Calculated properties

| Crystal | Space group | Case | Functional | Remark | Result |
|---|---|---|---|---|---|
| Co3O4 | I41/amd | Mn substituting for Co (4-fold site), 1 in 12 | DFT-PBE | doubtful: the cells may be in different spin or electronic states, so their differences needn't come from the stated change | a-axis lattice constant 5.746 Å; length of lattice vector c 8.128 Å; average bond length at the dopant site (4 nearest neighbors) 1.969 Å; relative change in volume per atom 3.529 % |
| monoclinic Li2VAlO4 | P2/m | gallium incorporated on the aluminum sublattice, 1 in 4 | DFT-PBE | - | a-axis lattice constant 5.110 Å; b-axis lattice constant 2.860 Å; length of lattice vector c 5.147 Å; average bond length at the dopant site (6 nearest neighbors) 2.024 Å; relative change in volume per atom 1.250 % |